compound; space group; system; functional; mean density of states in a window of roughly ±0.4 eV centred on EF [states/eV per atom]
TiMo2SiC4; P3m1; P3m1 order with 20% unlike pairs; optB86b-vdW; 0.288